According to optB88-vdW, V5Mo2 (I4/mmm) has a near-Fermi-level density of states (DOS, window half-width ≈ 0.2 eV) of 1.251 states/eV per atom.